PbRb$_{2}$S$_{4}$Zn$_{2}$ [C2/m] by r²SCAN+rVV10 -> m*$_{h}$,b 0.66 m_e, hole effective mass at 17 degrees from the crystallographic c direction 1.2 m_e, m$_{h}$* (17° from a*) 4.4 m_e
BiRbS$_{3}$Zn [P2$_{1}$/m] by r²SCAN+rVV10 -> m*$_{h}$,b 0.80 m_e, hole effective mass at 7° from [101] 2.1 m_e, hole effective mass at 5° from [10−1] 17 m_e
AlSiTc [P4/nmm] by DFT-r2SCAN -> valence-band hole effective mass within the ab plane 0.38 m_e
Cs6HBr5 [C2/m] by r²SCAN+rVV10 -> hole effective mass at 6° from [10−1] 22 m_e
BaH$_{4}$KLi [Cmcm] by DFT-r2SCAN -> effective mass of holes in the c direction 0.79 m_e, hole effective mass along [100] 0.81 m_e
CeSc2I6 [C2/m] by r²SCAN+rVV10 -> m*$_{h}$,b 3.6 m_e, hole effective mass at 19 degrees from the crystallographic c direction 15 m_e, m$_{h}$* (19° from a*) 30 m_e
Al$_{2}$HgSe$_{3}$Te [P1] by r²SCAN+rVV10 -> hole effective mass at 9° from [10−1] 0.49 m_e, effective mass of holes at 2° to the ac-plane normal 1.4 m_e, hole effective mass at 19° from [101] 3.6 m_e
SrMoSiO5 [C2/c] by r²SCAN+U -> effective mass of holes in the c direction 0.26 m_e, hole effective mass perpendicular to the bc plane 47 m_e